Computed values

With PBEsol+D3, we obtain for a sheet of cadmium dibromide a CBM depth below vacuum of 3.52 eV. With DFT (r2SCAN), we obtain for a sheet of NiBr2 a CBM depth below vacuum of 4.81 eV. Calculations on a sheet of WSSe (-1% biaxial strain in its plane) with HSE06@PBE yield a CBM depth below vacuum of 3.23 eV. Calculations on a sheet of ordered MoS1.5Te0.5 with DFT (PBE) yield a CBM depth below vacuum of 3.95 eV. With HSE06@PBE, we obtain for a sheet of ordered W0.5Mo0.5S1.25Se0.75 (+3.6% in-plane uniaxial strain perpendicular to the shortest lattice vector, other dimensions fixed) (remark: doubtful) a CBM depth below vacuum of 3.65 eV. With DFT (PBEsol), we obtain for a sheet of platinum ditelluride a CBM depth below vacuum of 4.06 eV. Calculations on a sheet of HfSn2S5Se (in-plane ε_xx = ε_yy = +0.75%) with optB88-vdW (remark: doubtful) yield a CBM depth below vacuum of 6.05 eV. Calculations on a sheet of GaTe (on the lattice of GaSe) with HSE06@PBE yield a CBM depth below vacuum of 3.28 eV. With DFT-LDA, we obtain for a sheet of BiSbTe3 (in-plane ε_xx = ε_yy = +0.8%) a CBM depth below vacuum of 4.69 eV. Calculations on a sheet of InSbS3 with DFT (PBEsol) (remark: doubtful) yield a CBM depth below vacuum of 5.29 eV. Calculations on a sheet of SnPS3 with HSE06@PBE yield a CBM depth below vacuum of 3.97 eV. With DFT-LDA, we obtain for a sheet of ordered Hf0.5Ti0.5Se2 (lattice parameters set to HfZrSe4 values) a CBM depth below vacuum of 5.57 eV. Calculations on a sheet of SnBiSbTe4 (uniaxially strained in-plane by +3%, normal to a shortest lattice vector) with DFT (PBEsol) yield a CBM depth below vacuum of 4.59 eV. Calculations on a sheet of ordered MoSe0.5S1.5 (uniaxial strain ε_xx = -1.6%, x ∥ shortest lattice vector) with DFT (PBE) yield a CBM depth below vacuum of 3.82 eV. With DFT (PBEsol), we obtain for a sheet of TlGaSSe (remark: doubtful) a CBM depth below vacuum of 5.26 eV. Calculations on a sheet of ordered HfS0.5Se1.5 with DFT (PBEsol) yield a CBM depth below vacuum of 5.07 eV. With DFT (PBEsol), we obtain for a sheet of In2SeS (remark: doubtful) a CBM depth below vacuum of 4.51 eV. With DFT (PBE), we obtain for a sheet of ZrNBr a CBM depth below vacuum of 4.66 eV. With DFT (PBEsol), we obtain for a sheet of ordered Hf0.5Zr0.5S2 (in-plane ε_xx = ε_yy = +1.5%) a CBM depth below vacuum of 5.23 eV. With HSE06@PBE, we obtain for a sheet of MoO3 (+1% biaxial strain in its plane) a CBM depth below vacuum of 6.25 eV. With DFT (PBEsol), we obtain for a sheet of Bi2Te2S (+2% biaxial strain in its plane) a CBM depth below vacuum of 4.74 eV. With hybrid DFT (HSE06), we obtain for a sheet of InSb3Se2Te4 (remark: doubtful) a CBM depth below vacuum of 4.31 eV. Calculations on a sheet of SnPt2S6 with DFT (r2SCAN) yield a CBM depth below vacuum of 4.70 eV. With HSE06@PBE, we obtain for a sheet of In3GaSe4 (+4.8% uniaxial strain in its plane, at right angles to a shortest lattice vector) a CBM depth below vacuum of 4.56 eV. With DFT (PBE), we obtain for a sheet of ordered AsSbSe0.5Te2.5 (remark: doubtful) a CBM depth below vacuum of 4.32 eV. Calculations on a sheet of platinum disulphide with DFT (PBEsol) yield a CBM depth below vacuum of 4.54 eV. Calculations on a sheet of InTe (+0.5% uniaxial strain in its plane, at right angles to a shortest lattice vector) with revPBE+SOC yield a CBM depth below vacuum of 3.95 eV. With DFT (r2SCAN), we obtain for a sheet of ordered Hf0.5Zr0.5NBr (uniaxially strained in-plane by +6%, normal to a shortest lattice vector) (remark: doubtful) a CBM depth below vacuum of 4.48 eV. Calculations on a sheet of GaS with DFT (r2SCAN) yield a CBM depth below vacuum of 3.64 eV. Calculations on a sheet of ordered Sn0.5Ge0.5O2 (uniaxial strain ε_xx = +0.8%, x ∥ shortest lattice vector) with hybrid DFT (HSE06) yield a CBM depth below vacuum of 5.09 eV. With DFT (r2SCAN), we obtain for a sheet of Zn3Pb2SiCl18 a CBM depth below vacuum of 6.22 eV. With DFT (r2SCAN), we obtain for a sheet of ordered MoS0.5Se1.5 (uniaxial strain ε_xx = +0.8%, x ∥ shortest lattice vector) (remark: doubtful) a CBM depth below vacuum of 3.80 eV.